4H-carborundum, C-Sc pair (CSi–ScSi), 4H polytype, charge state 0, point group Cs by r2SCAN => shortest C–C bond length at the defect 1.418 Å, total spin moment m_spin 1 μ_B